Simulation summary

With HSE, we obtain for N substituting for P (next to 1 Ga and 3 In) in In4GaP2As3 (P1) (1 in 6) a calculated max. energy gap near EF of 0.349 eV and a calculated energy separation between the highest filled and lowest empty states of 0.349 eV. With PBEsol+SOC, we obtain for a Cu1 Ni3(11-20) slab (R-3m) (film thickness 3.7 Å) a net spin moment of 0.52 μB per atom. With SCAN, we obtain for Sb on the Ge site (Sb_Ge) in Al1 Ge1 O5 Y1 (Pbam) (site fraction 1/4) a calculated max. energy gap near EF of 2.192 eV and a calculated energy separation between the highest filled and lowest empty states of 0.628 eV. With r²SCAN, we obtain for Fe3 Mn1 Ni8 (F222) a lattice parameter along the a axis of 4.978 angstrom, a lattice parameter b of 7.162 angstrom and a cell length c of 14.99 angstrom.